With vdW-DF-C09, we obtain for B2NP (space group Pmm2) (remark: doubtful: the gap is so narrow that the bands may be crossed or inverted) a calculated VBM–CBM gap of 0.06 eV.